Compound	Symmetry	Case	Theory	Remark	Result
Mo_3 on TiN(111):NH, with NH in all sites of the next N layer	-	no reaction with the surface	RPBE	the same calculation in r2SCAN+rVV10 missed its lab check; rests on an intact structure that is metastable against reacting with the surface; an idealized termination	energy of the heaped or upright form less the flat-lying form -1.04 eV
MgAl2O4 spinel	Fd-3m	Ge on Mg's site	HSE	-	nearest-neighbour Ge–O distance, charge state +2 1.77 angstrom; displacement of Ge from the lattice site in charge state +2 0.00 angstrom; nearest-neighbour Ge–O distance, charge state 0 2.06 angstrom; displacement of Ge from the lattice site in charge state 0 0.02 angstrom
clean GaAs (110)	-	reaction AsH3(g) → AsH2* + H* (dissociative adsorption; AsH2 goes to the Ga atom and H to the As atom) at two top atoms that surface each other across a trough (bare Ga and bare As), 1.35 nm² surface cell	r²SCAN+rVV10	-	zero-point correction to Ea from the adsorbed state -0.10 eV; ZPE(TS) − ZPE(separated reactants) -0.04 eV; ZPE correction to the adsorption energy of the unreacted adsorbed state 0.06 eV; ZPE contribution to the overall reaction energy, from the separated reactants to the product 0.04 eV
water-induced Zr–O bond scission in aqueous Zr(OH)3-OZr(OH)3 (a molecular model of ZrO2)	-	hydrolysis in pure water, 3 additional explicit water molecules	LC-ωPBE-D3(BJ)/SMD//B3LYP-D4	this method missed its lab check; includes the metal's uptake of water; the metal may hold too few waters; forms with a further bridge, which can be much lower, were left out	ΔGRC relative to isolated reactants (T = 25 °C) -64.7 kJ/mol; free energy barrier to Zr–O bond breaking measured from the isolated reactants at 25 °C -10.5 kJ/mol; ΔGPC relative to isolated reactants (T = 25 °C) -14.5 kJ/mol
wurtzite gallium mononitride	P63mc, no. 186	Ni-on-Ga substitution (Ni(Ga)), -1 charge state, S = 1, near-C1 symmetry	HSE	-	net spin magnetization summed over all Ga sites 0.03 electrons; net spin magnetization summed over all N sites 0.24 electrons; net spin magnetization summed over all Ni sites 1.73 electrons
boron-doped Al0.67Sc0.33N, hexagonal BN-like polymorph with planarity enforced, 16.7% cation-site doping	-	lattice-matched in plane to wurtzite (0001), biaxially strained by -3%, one SQS supercell (Al24Sc16B8N48)	r²SCAN+rVV10	-	ECN of Al 3.5; mean bond length around Al 1.840 angstrom; ECN of Sc 4.0; mean bond length around Sc 2.052 angstrom; ECN of B 2.9; mean bond length around B 1.488 angstrom
an O dangling bond (backed by two Hf) near the interface of amorphous HfO2 on monolayer WS2	-	1.2 Å into the amorphous HfO2 from interface 1	HISS	one site in one model; the same calculation in HSE06 missed its lab check	effective electron correlation energy, U_eff, of the defect in charge state 0 -0.41 eV
non-crystalline In–Ga–Zn oxide with [In]:[Ga]:[Zn] = 5:1:6	-	Zn atom (bonded to 4 O; 2.91 Å from the defect) at an O vacancy holding one H (charge -1; as H on metal; the missing O was bonded to 1 In, 1 Ga and 2 Zn; nearest metals Zn at 2.0 Å, In at 2.1 Å, Zn at 2.3 Å, Ga at 2.4 Å and Zn at 2.9 Å)	r²SCAN	such values missed their lab check; a learned potential made the glass; it may ionize in a larger cell; metals trap two of the electrons, and in HSE06 such forms are almost never as stable as charge +1; the sign means little, as η is near 1	⁶⁷Zn NMR quadrupolar coupling parameter C_Q 21.2 MHz; η (EFG) 0.91
*CHNH2 → *CNH2 + *H on the Al/Ni-terminated NiAl(110) facet	-	-	r²SCAN+rVV10//rev-vdW-DF2	the same calculation in rev-vdW-DF2 missed its lab check	ETS − EIS, with the adsorbed reactant as initial state 0.87 eV
gaseous Fe(CO)4	-	name: tetracarbonyliron	ωB97M-V//ωB97X-D3(BJ)	a ground state's spin is unsure	change in cation energy upon geometry optimization from the neutral structure -0.97 eV; energy of the relaxed anion relative to the anion at the neutral geometry -0.56 eV
InGaZnO4 (amorphous)	-	Ga atom (bonded to 4 O; 3.20 Å from the defect) at an O vacancy holding one H (charge +1; as H on metal; the missing O was bonded to 3 In; nearest metals In at 2.0 Å, In at 2.1 Å, In at 2.3 Å, Zn at 3.1 Å and In at 3.1 Å)	r²SCAN	such values missed their lab check; a learned potential made the glass	gallium-71 quadrupolar coupling C_Q -16.0 MHz; η (EFG) 0.40
(0001)-oriented 4H-SiC bearing a single OH on every first-layer Si, following ligand exchange of OH for F at an areal density of 1.0 × 10¹⁴ cm⁻²	-	reaction OH(surface) + 1/2 F2(g) → F(surface) + 1/2 O2(g) + 1/2 H2(g), 0.98 nm² surface cell	HSE06//r²SCAN+rVV10	r2SCAN+rVV10 missed its lab check on metals; on the hexagonally stacked one of this polytype's two terraces; the starting surface has a lower form	integral reaction energy at this coverage, averaged from zero coverage -0.50 eV
zirconium(III) nitride	Fm-3m, no. 225	aluminum impurity atoms dissolved, chemical-potential range limited by precipitation of the pure elements or by vacancies forming spontaneously, without other compounds as competing phases	r²SCAN	this method missed its lab check	equilibrium activation energy for diffusion by the Zr vacancy mechanism, relative to its most stable site (Zr-rich limit) 5.93 eV; Zr-rich equilibrium activation enthalpy of diffusion via V_N, with its most stable site as the zero of energy 4.97 eV; N-rich equilibrium activation enthalpy of diffusion via V_Zr, with its most stable site as the zero of energy 3.72 eV; equilibrium activation energy for diffusion by the N vacancy mechanism, relative to its most stable site (N-rich limit) 11.62 eV
wurtzite-structure AlN with 33.3% of its cation sites occupied by Gd	-	(0001) film, +2% epitaxial strain, one Al32Gd16N48 SQS supercell, single-domain state	r²SCAN	the same calculation in r2SCAN+rVV10 missed its lab check	piezoelectric charge constant d33,f of a clamped film, perpendicular to the film plane 9.53 pm/V
(2×1) Si(100) with H on every dimer atom, one each	-	etch step (*Si)2Si(OH)2 + H2O(g) → (*Si)Si(OH)3 + *SiH (H2O breaking the Si-Si back bond; once the site has reacted with 1 H2O), 1.18 nm² surface cell	r²SCAN+rVV10	not checked against measurements	E_ads before reaction (negative = bound) -0.50 eV; ΔE from the separated reactants to the product -0.91 eV
gas-phase dissociation SiEt(NMe2) → Si(NMe2) + C2H5	-	-	CCSD(T)//ωB97X-D3(BJ)	not checked against measurements	bond dissociation energy (BDE) at 0 K 2.88 eV
aqueous oxidation of the Si-Si bond of SiH(OSiH3)(SiH3)-SiH3 (a cluster model of silicon's native oxide) by peracetic acid	-	with 3 extra water molecules treated explicitly, 1 mol L⁻¹ etchant, oxidation via a multistep mechanism	LC-ωPBE-D3(BJ)/SMD//B3LYP-D4	this method missed its lab check	ΔGRC relative to isolated reactants (T = 25 °C) 24.1 kJ/mol; ΔG_TS1 vs. isolated reactants (Si–O bond making plus 2 H transfers, T = 25 °C) 65.7 kJ/mol; G(adduct intermediate) − G(separated reactants) at 25 °C 59.9 kJ/mol; relative Gibbs energy of TS2 at 25 °C (forming Si–O, breaking Si–Si and O–O, separated reactants = 0) 105.0 kJ/mol; ΔGPC relative to isolated reactants (T = 25 °C) -495.2 kJ/mol
free-standing (010) slab of polar orthorhombic (Pca21) Hf0.5Zr0.5O2 with 6 cation layers	-	c as the polar axis, Hf layers alternating with Zr layers, each surface carrying 2 adsorbed NH3 per 27 Å²	r²SCAN+rVV10	not checked against measurements; the lowest empty level may be a vacuum state; sensitive to the arrangement of H; the k-mesh can miss a band edge	depth of the conduction band minimum below the vacuum level, averaged over both faces 0.45 eV; calculated band gap Eg (counting any surface states) 4.13 eV
baddeleyite-type hafnium(IV) oxide	-	Ag-on-Hf substitution (Ag(Hf)), net spin moment: 1 μB for charge -2, 0 μB for charge -3	r²SCAN	such barriers missed their lab check, and real ones can be far lower	classical electron capture barrier at charge -2 from the configuration coordinate diagram 0.33 eV; Marcus activation energy for electron capture by the defect in charge state -2 0.33 eV
an isolated pair of neutral Al and Sb atoms	-	lowest electronic state found, head-on collision, by centre-of-mass energy	scalar-relativistic MP2	not checked against measurements	distance of closest approach at 1000 eV 0.541 angstrom
the fcc Al(111) / C54 TiSi2(001) junction	-	listed from the bottom up, matched at 3:1 surface cells, strained by up to 1.5%, close-packed rows parallel, with a the shortest axis and c the longest	GGA-PBEsol	the same calculation in r2SCAN missed its lab check; an idealized interface	Wad (TiSi2 on Al) 2.59 J m⁻²
O vacancy with 2 Al in place of Hf and Zr beside it near the interface of orthorhombic Hf0.5Zr0.5O2(100) on amorphous SiO2	-	at a depth of 0.3 Å in orthorhombic Hf0.5Zr0.5O2, measured from interface 1	HISS	one site in one model; one charge is only metastable; the same calculation in HSE06 missed its lab check	thermodynamic transition level (0/-1) with respect to the valence band maximum of orthorhombic Hf0.5Zr0.5O2 6.48 eV
polar orthorhombic (Pca21) ZrO2	-	(111) film at -1% biaxial strain, uniform polarization reversal through the tetragonal structure	LDA	not checked against measurements	ΔEsw (switching barrier) 38.4 meV per formula unit; Psp (half the switching charge along c) 58.5 μC/cm²
yttrium germanide Y5Ge4	Cmce, no. 64	r²SCAN geometry, b < c < a setting	HSE	-	⟨vF⟩ 4.13 ×10⁵ m/s